Simulation summary

(001) TiGeSi surface (space group C2/c), 4.4-Å-thick slab
functional: DFT-PBE
surface energy: 1.52 J/m2

zinc-blende SiC, gallium on the silicon site (GaSi), 1-in-16 replacement
functional: mBJ
calculated widest band gap in the vicinity of the Fermi level: 2.254 eV
calculated E_gap (HOMO-LUMO): 0.000 eV
experiment: undoped SiC (3C, F-43m): band gap 2.3 eV (indirect)

Hf3ZrSi4Se2S2 (space group Cm), neutral selenium antisite on the sulfur site (SeS), 48-atom host supercell
functional: DFT-PBE
calculated E_gap (HOMO-LUMO): 0.000 eV

Sc6CdIn (space group P-6m2), neutral cadmium antisite on the scandium site (CdSc) (site 2 of 2), 24-atom host supercell
functional: DFT-PBEsol
average nearest-neighbor outward relaxation at the defect site: -0.013 Å
maximum host-atom displacement: 0.082 Å

Mg3AsP (space group Cmme)
functional: SevenNet-0 (machine-learned potential)
formation energy: -0.52 eV per atom

argutite (GeO2), (110) face, 6.3-Å-thick slab
functional: HSE06@PBE
E_vac − E_CBM: 6.10 eV

GeSi5 (space group I-4m2), neutral silicon antisite on the germanium site (SiGe), 30-atom supercell, Si-rich conditions
functional: PET-OMat-S (machine-learned potential)
energy of formation: 0.00 eV

BN (space group Fmm2), 2D form, 2-layer slab
functional: non-SCC DFTB+LJ (tight binding)
directional harmonic mean hole mass ⟨1/mh*⟩⁻¹: 0.651 m_0